Simulation summary

tetragonal Cd3Zn2Te5 (No. 119) by GGA-PBEsol → bulk modulus B 45 GPa
tetragonal BaPtZn2Ge (No. 107) by PET-OMat-S (machine-learned potential) → bulk modulus B 61 GPa
tetragonal Ta8Co3Si (No. 89) by GGA-PBEsol → bulk modulus B 235 GPa
rhombohedral K5AuAs2 (No. 166) by GGA-PBEsol → bulk modulus B 20 GPa
tetragonal CaZnIn5 (No. 123) by GGA-PBEsol → bulk modulus B 45 GPa
monoclinic Li2AlIrO4 (No. 10) by GGA-PBEsol → bulk modulus B 137 GPa
hexagonal CaAu2Ga3 (No. 191) by GGA-PBEsol → bulk modulus B 83 GPa
trigonal PtCu3Ag2 (No. 164) by EAM (force field) → bulk modulus B 122 GPa
orthorhombic TaTiMn (No. 74) by PET-OMat-S (machine-learned potential) → bulk modulus B 204 GPa
orthorhombic WTiNb2C4 (No. 25) by SevenNet-0 (machine-learned potential) → bulk modulus B 290 GPa
tetragonal HgSc2Se4 (No. 111) by PET-OMat-S (machine-learned potential) → bulk modulus B 24 GPa
tetragonal BaAuSnGe2 (No. 107) by HSE → bulk modulus B 62 GPa
orthorhombic GaAl2BSb4 (No. 25) by GGA-PBEsol → bulk modulus B 60 GPa
tetragonal ScIn4N5 (No. 119) by PET-OMat-S+D3(BJ) (machine-learned potential) → bulk modulus B 129 GPa
orthorhombic Pt3Cu2Ge (No. 65) by r²SCAN → bulk modulus B 209 GPa
hexagonal YMgB4 (No. 191), (1+1) SL by HSE → bulk modulus B 155 GPa